First-principles data

r2SCAN meta-GGA gives the 14 O atoms (those within 4 Å of the defect) at an O vacancy (charge +2; the missing O was bonded to 3 In; nearest metals In at 1.9 Å, In at 2.3 Å, In at 2.3 Å, Ga at 3.0 Å and Ga at 3.5 Å) in amorphous InGaZnO4 (cooled at 3 K/ps) (remark: not checked against measurements; a learned potential made the glass; without the cell's charged background, about 0.2 eV higher per unit of positive charge) a mean initial-state O 1s binding-energy shift (relative to the same atoms without the defect) of 0.21 eV.